{"compound": "the gas-phase silylation AlF3 + Si2Cl6 → Al(SiCl3)F2 + SiCl3F", "method": "ωB97X-D3(BJ)", "interatomic distance R(Al-Si) of the newly created bond in the first product [Å]": 2.41, "Mayer bond index for the Al-Si bond formed in the first product": 0.88, "partial atomic charge (Hirshfeld) on Al in product 1 [e]": 0.64, "length of the new silicon–fluorine bond in the second reaction product [Å]": 1.58, "Mayer bond order between the newly bonded Si and F atoms in the second product": 1.18, "charge on the silicon centre in the second product by Hirshfeld partitioning [e]": 0.42}